r²SCAN+rVV10 predicts that a C atom (bonded to H and 2 C; one of 5 alike) of intact adsorbed benzene on clean (0001)-oriented α-Al2O3 surface (surface concentration Γ = 0.73 nm⁻²) has an internuclear distance of the carbon-hydrogen bond of 1.08 Å, a d(C–C) of 1.39 Å and a height above the topmost non-hydrogen atom of the adsorbate-free surface of 3.0 Å.